First-principles data

[LDA] AgCu3Al12 [Fmmm], Pd substituting for Cu (next to 4 Ag and 8 Al), 1 in 6: average DOS within approximately ±0.4 eV of the Fermi level = 0.298 states/eV per atom
[HSE06] NaCl-type barium oxide, Hf_Ba center, 1/16 substitution: calculated largest gap near EF = 3.049 eV, calculated E_LUMO − E_HOMO = 0.000 eV; vs lab value: undoped BaO (Fm-3m): band gap = 4.2 eV (single crystal)
[r2SCAN+rVV10] orthorhombic Ti4Mn2Rh4Au2Al3Ga [Fmm2]: average volume per atom = 14.0 A^3/atom
[PBEsol+DMFT] rhombohedral ScVO3 [R-3]: calculated bandgap energy = 1.07 eV
[r2SCAN] Ag3Au2In [P1]: average distance from Au to its 12 nearest neighbors = 2.943 Å
[r2SCAN] monoclinic ZrTiNbN3(010) [C2/c], film thickness 9.3 Å: calculated bandgap energy = 0.00 eV
[BLYP+U] monoclinic Zn6STe5 [Pm], neutral Zn_i center, 24-atom supercell: calculated largest gap near EF = 0.321 eV, calculated E_LUMO − E_HOMO = 0.000 eV
[HISS] Ta4AlC3 MAX phase, Na_Ta center (3-fold site), 3.12% Na substitution: average DOS within approximately ±0.4 eV of the Fermi level = 0.219 states/eV per atom
[MACE-MPA-0 (machine-learned potential)] triclinic Ta2WSnS8 [P1], N_S center (site 4 of 8), 1/16 substitution (remark: doubtful: it includes the strain energy of another functional's geometry): substitution energy E_sub = 0.67 eV
[HSE06] Ni2Sn3, (0001) film, about 12 Å thick (remark: doubtful): E_vac − EF = 3.91 eV
[PBEsol] BaPt4In6 [P-6m2], Al substituting for In (12-fold site), 1 in 18: average DOS within approximately ±0.4 eV of the Fermi level = 0.351 states/eV per atom
[r2SCAN+SOC] Sc2Rh3Ga [P-3m1], (10-10) surface, 3.8 Å film: calculated bandgap energy = 0.00 eV
[PBEsol] orthorhombic Rb2GeClBr3 [Immm]: aggregate shear-wave velocity VS = 1.531 km s⁻¹, Debye temperature from elastic constants = 157.6 K
[r2SCAN] orthorhombic scandium(III) selenide (Sc2Se3) [Fddd], (001) face, film thickness 22.8 Å: calculated lowest direct band-gap energy E_dir = 1.179 eV; vs lab value: bulk Sc2Se3 (Fddd): band gap = 2.13 eV
[r2SCAN] Al4AsSb3 [P3m1]: cell parameter a = 4.269 Å, c-axis lattice parameter = 14.08 Å
[PBEsol] CaMg2Cu4 [I4/mmm], (100) surface, 16.4 Å film: E_vac − EF = 4.15 eV
[PET-OMat-S (machine-learned potential)] rhombohedral Cs3RbGd4Se8 [R-3m]: C44 = 19.82 GPa, frequency of the highest optical mode at Γ in the computed cell = 158.6 cm⁻¹, mixing energy relative to RbGdSe2 and CsGdSe2 in the R-3m structure = 3.170 meV per atom, ν (Hill average) = 0.249, isotropic aggregate VP = 3.335 km s⁻¹, aggregate shear-wave velocity VS = 1.927 km s⁻¹
[r2SCAN+rVV10] monoclinic NaLiZnO2 [C2/m], Co_Li center, 1/6 substitution: calculated largest gap near EF = 0.465 eV, calculated E_LUMO − E_HOMO = 0.337 eV
[PBEsol] BeZnS2, (11-20) surface slab, t_film ≈ 7 Å, surface ∥ parent {110}_cubic: cell parameter a = 6.254 Å, length of lattice vector b = 6.281 Å, average nearest-neighbor distance ⟨dNN⟩ = 2.108 Å, out-of-plane distance between the outermost atoms = 6.021 Å
[r2SCAN+SOC] cubic Zr4Ru7Si6 [Im-3m]: average DOS within approximately ±0.4 eV of the Fermi level = 0.598 states/eV per atom
[PBEsol] monoclinic In3NAsSb [Cm]: formation enthalpy = 0.05 eV/atom
[PBEsol] trigonal In2AlPAs2 [P-3m1]: average DOS within approximately ±0.4 eV of the Fermi level = 0.443 states/eV per atom
[OFR2] tetragonal Ag5SF4(110) [I4/m], film thickness 11.0 Å: E_vac − EF = 6.79 eV
[vdW-DF-C09] orthorhombic Rb3Li2I5 [Immm], Cl_I center (4-fold site), 1/25 substitution: calculated largest gap near EF = 3.471 eV, calculated E_LUMO − E_HOMO = 3.471 eV